According to rev-vdW-DF2, CoTeI (P21/m) has an average volume per atom of 25.3 Å3/atom.
According to HSE06 hybrid DFT, Co1 Na4 O4 (P-1, triclinic) (remark: not the ground state) has a calculated largest eigenvalue gap in the neighborhood of the Fermi level of 3.115 eV, a calculated E_gap (HOMO-LUMO) of 3.115 eV and a maximum local spin moment of 3.191 Bohr magnetons.
According to PET-MAD-S 1.6 (machine-learned potential), D019 Ti3Sn(0001) surface (9.4 Å film) has a surface energy per unit area of 1.69 J/m^2.
At the r2SCAN+rVV10 level, tin at the magnesium position (Sn_Mg) (11-fold site) in Ag2 Cu1 Mg4 (R-3m, rhombohedral) (1 in 16) shows a substitution energy E_sub of -0.23 eV.
At the HSE06 hybrid DFT level, the (010) surface of Rb2In2As2O (C2/m) (10.7 Å film) shows a calculated smallest direct gap of 1.399 eV.
According to DFT (PBEsol), gallium at the boron position (Ga_B) in B2 Ir3 Tb1 (P6/mmm, hexagonal) (1 in 12) has a unit-cell edge length a of 5.412 Å, a c lattice constant of 3.178 Å, an average distance from the dopant site to its 6 nearest neighbors of 2.480 Å and a lattice volume change on a per-atom basis of 2.068 %.
At the PBEsol+U level, Ca1 F6 Mn1(001) surface (Fm-3m, cubic) (4.0 Å film) shows a net spin moment of 0.38 μB per atom.
According to HSE12s, a (010) film of ZrRuIn (about 12 Å thick ({001} on the underlying tetragonal axes)) has a calculated band gap E_g of 0.00 eV.
According to DFT (PBEsol), a neutral O vacancy in SrHfO3 (R-3c) (30-atom cell, from the pure elements) has a formation enthalpy of 6.62 eV.
At the DFT (PBEsol) level, As1 Bi2 Sn1 (C2/m, monoclinic) shows a N(E) within ~0.4 eV of E_F of 0.536 states/eV per atom.
At the r2SCAN+D3(BJ) level, a neutral missing zinc atom (v_Zn) in Al2 Pd1 Sc4 Zn1 (R-3m, rhombohedral) (32-atom cell) shows a N(E) within ~0.4 eV of E_F of 0.622 states/eV per atom.
According to HSE06 hybrid DFT, a neutral P vacancy (site 2 of 6) in Ga3Al4P6Sb (R3m) (42-atom cell) has a calculated largest eigenvalue gap in the neighborhood of the Fermi level of 0.216 eV and a calculated E_gap (HOMO-LUMO) of 0.000 eV.